Crystal & System & Theory & Remark & Result \\
\hline
Ir(111) (clean surface) & Br atom (bonded to Ti, and to Ir of the surface; one of 3 alike) of intact adsorbed TiBr4, coverage 0.98 per nm² & PBEsol ΔSCF on r²SCAN+rVV10 geometries & its lab check passed, but had no case like this & binding energy of the Br 3d5/2 photoemission line (zero at the Fermi level, calibrated using one measured line) 68.67 eV \\
clean Cu$_{2}$O(111) & Br atom (bonded to Cu of the surface) of reacted HBr (split into Br (on Cu) and H (on O)), coverage 0.81 per nm² & HSE06 ΔSCF on r²SCAN+rVV10 geometries & its lab check passed, but had no case like this; another termination may be more stable; the surface is metastable, as it has a lower form; includes a rearrangement of the slab; other products may be lower & binding energy E$_{b}$ of the bromine 3d5/2 level with respect to the vacuum level of the surface without adsorbates (calibrated to one measured line) 73.47 eV \\